Compound & Space group & Case & Theory & Activation energy for iron migration by the vacancy mechanism along the most favourable path, from a machine-learned interatomic potential [eV] \\
\hline
Fe5Co4 & I4/mmm & ion: Fe, by: vacancy, directions: 1 & a learned potential (on structures that it relaxed and DFT didn't) & 0.63 \\